{"compound": "(110) surface of molybdenum with a 2×1 superstructure of oxygen in threefold hollows at half-monolayer coverage", "system": "surface Mo atom (bonded to O and 10 Mo, and to Cl of the adsorbate; 1.1 Å below the adsorbate-free surface's top heavy atom; one of 2 alike) beside adsorbed atomic Cl, coverage 0.89 per nm²", "method": "RPBE ΔSCF on r2SCAN+rVV10 geometries", "Mo 3d5/2 core-level binding energy relative to E_F (calibrated against one experimental peak) [eV]": 228.04, "molybdenum 3d5/2 core-electron binding energy shift (ΔCEBE) from the same level in the substrate [eV]": 0.15}